DFT results

diamond cubic Si (Fd-3m), Ru(i) defect, charge 0, spin 1, about Td symmetry, nucleus: Si with 4 Si at 2.33 to 2.39 Å and 1 Ru at 2.44 Å, 2.44 Å from the atom with the most spin, mean of 4 alike by HSE06 hybrid DFT (remark: the isotropic part lacks core polarization) → isotropic hyperfine constant a(²⁹Si) -8.16 MHz, ²⁹Si anisotropic hyperfine parameter b (with A∥ = a + 2b) 4.08 MHz